Computed values

crystal	space group	case	theory	remark	result
cubic AlNi	Pm$\bar{3}$m	In diffusing by the vacancy mechanism, from In_Ni plus V_Ni, ground-state pair has In moved to the Al sublattice, rich-limit chemical potentials from the elements or vanishing vacancy formation energy, competing compounds neglected	r²SCAN	this method missed its lab check; an upper bound; diffusion in real samples may be far faster	activation energy of diffusion with equilibrium vacancies, Ni-rich 3.39 eV; activation energy of diffusion with equilibrium vacancies, Al-rich 2.33 eV
cubic TiRu	Pm$\bar{3}$m	Cd diffusing by the vacancy mechanism, substitutional on the Ti site, paired with a Ti vacancy, chemical potentials limited by the elemental phases or spontaneous vacancy formation, competing compounds neglected	PBEsol on r2SCAN geometries	the same calculation in r2SCAN missed its lab check; may not be converged with the cell's size; an upper bound; diffusion in real samples may be far faster	activation energy of diffusion with equilibrium vacancies, Ru-rich 5.08 eV; activation energy of diffusion with equilibrium vacancies, Ti-rich 6.59 eV